DFT results

Q: What does r2SCAN give for the (102) facet of tetragonal CaNi₂Ge₂ (I4/mmm, No. 139) (nonmagnetic calculation)?
A: The E_vac − E_F is 3.61 eV.